Computed values

(110)-oriented Li2ZnGe surface (F-43m), 8.6 Å thick film; GGA-PBEsol; mean distance to the nearest neighbour: 2.555 Å; distance between the film's outermost nuclei: 7.659 Å; shortest distance between two atoms: 2.489 Å
WO2 (P63/mmc), sheet, 3 layers; rev-vdW-DF2; ionization energy: 6.4 eV
SrBi3, (111) thin film, thickness ~12 Å, Tl replacing the outermost Bi atoms; PBE+D3(BJ); work function: 3.2 eV
ordered Sn0.25Ge0.125Si0.625 (R3m), P at the Si position (next to 4 Si), substitution level 1/20; GGA-PBEsol; substitution energy: 0.3 eV
ordered MoS0.5Te1.5 (P3m1), As at the Te position (site 3 of 3), substitution level 1/12; r²SCAN+rVV10; substitution energy: 0.3 eV
C15 HfFe2; GGA-PBE; density of states within about 0.4 eV of the Fermi level: 0.790 states/eV per atom; spin polarisation near the Fermi level: -7.56 %; largest spin moment on one atom: 1.917 μB
Fe2P-type Pt2Ge (P-62m); LDA (remark: doubtful: it includes the strain energy of another functional's geometry); formation energy: -0.4 eV/atom
Se5S (C2), neutral Se vacancy (site 3 of 3), 36-atom cell, Se-rich; PET-OMat-S+D3(BJ) (machine-learned potential); formation energy: 1.1 eV
InGa2Al3P6 (P31m); GGA-PBE; lattice constant a: 6.816 Å; lattice constant c: 6.463 Å
Au3Cu (P4/mmm); GGA-PBEsol; density of states within about 0.2 eV of the Fermi level: 0.266 states/eV per atom; mean Fermi velocity: 10.11 10⁵ m/s
KLaTi2O6 (P4/mmm), neutral La vacancy, 40-atom cell, from the pure elements; vdW-DF2 (remark: doubtful: it includes the strain energy of another functional's geometry); formation energy: 12.0 eV
ordered Sn0.375Si0.5Ge0.125 (R3); SevenNet-0 (machine-learned potential); bulk modulus: 53 GPa
IrCo6 (C2/m), (100) surface, 4.1 Å film; GGA-PBEsol; density of states within about 0.2 eV of the Fermi level: 1.050 states/eV per atom; spin polarisation near the Fermi level: -55.02 %; largest spin moment on one atom: 1.733 μB
ordered In0.25Ga0.5Al0.25Sb (Cm); GGA-PBE; lattice constant a: 14.83 Å; lattice constant b: 4.471 Å; lattice constant c: 7.746 Å; density: 5.045 g/cm³; mean distance to the nearest neighbour: 2.709 Å; β of the conventional cell: 100.0 °
ordered Zr0.5Ti0.5S3 (Pm); PBE+D3(BJ); volume: 19 Å³/atom
(001)-oriented cubic ZrN surface, 4.6 Å thick film; GGA-PBE; work function: 2.6 eV; vs measured: ZrN (Fm-3m): work function = 3.9 eV